Calculated properties

Compound, Space group, Method, Result
KBaY(BO3)2, R3m, r2SCAN shifted to the HSE06 gap, long-wavelength limit of the optical refractive index n∞ 1.72; electronic dielectric constant 2.97; real refractive index (589 nm) 1.74; optical anisotropy Δn in the long-wavelength limit 0.058; birefringence Δn at 589 nm 0.061; constringence 58
CdCa2SrF8, Pmmm, r2SCAN, effective mass of electrons along the crystallographic a axis 0.62 m0; b-axis electron effective mass 0.64 m0; me* along c 0.80 m0
Tl2FeSnCl6, P-1, r2SCAN+U+rVV10 shifted to the HSE06 gap, "refractive index at 589 nm for light polarized at 37° to a 2.14; n (λ = 589 nm, E at 29° to c) 2.15; refractive index at 589 nm for light polarized at 56° to a 2.18"
Pd15Y4Ca, P4/mmm, r2SCAN, calculated electronic band gap 0.00 eV
USb, R-3m, r2SCAN+rVV10, average net Bader charge per U atom 1.49 e; average net Bader charge per Sb atom -1.49 e
Pb3Cd3Y2, Pmmm, r2SCAN, unscreened free-electron (Drude) plasma energy 5.38 eV; minimum unscreened ħω_p over polarizations 5.31 eV; energy of the lowest plasmon mode 12.12 eV; plasmonic quality factor −ε1/ε2 at 633 nm 0.71; total solar absorptance of an opaque surface 28 %; T_vis of a 10 nm film 23 %
zinc tetraphosphide, P4_12_12, r2SCAN, in-plane (ab) electron effective mass 1.3 m0; me* along c 2.1 m0
HgSe, P63/m, r2SCAN+rVV10, total solar absorptance of an opaque surface 75 %; T_vis of a 10 nm film 63 %; spectral width of the indefinite-permittivity range 0.00 eV; mean interband ε″ (800–2500 nm) 2.1
Zn2GaCr3Te8, R-3m, r2SCAN+rVV10, average volume of zinc atoms by Bader partitioning 17.3 Å3; average volume of gallium atoms by Bader partitioning 14.4 Å3; average volume of chromium atoms by Bader partitioning 12.2 Å3; average volume of tellurium atoms by Bader partitioning 35.5 Å3
Cu2Y2O5, Pnma, r2SCAN shifted to the HSE06 gap, "index of refraction along a at a wavelength of 589 nm 2.49; RI at 589 nm (along b) 2.17; n (E ∥ c, λ = 589 nm) 2.50"
Y3AuIn3Ge2, P-62m, r2SCAN, average volume of yttrium atoms by Bader partitioning 17.2 Å3; average volume of gold atoms by Bader partitioning 25.9 Å3; average volume of indium atoms by Bader partitioning 23.6 Å3; average volume of germanium atoms by Bader partitioning 28.7 Å3
Pt5SrGe3, Cmcm, r2SCAN, average volume per atom 18.5 A^3/atom